{"compound": "AlIn₄GaTe₃Se₃", "system": "free-standing 2D crystal", "method": "DFT-LDA", "remark": "doubtful: it includes the strain energy of another functional's geometry", "mixing energy relative to isostructural In₅GaTe₃Se₃ and Al₅GaTe₃Se₃ sheets [meV atom⁻¹]": -1.478}
{"compound": "Al3In2GaTe3Se3", "system": "sheet", "method": "r2SCAN meta-GGA", "mixing energy relative to isostructural In₅GaTe₃Se₃ and Al₅GaTe₃Se₃ sheets [meV atom⁻¹]": -16.03}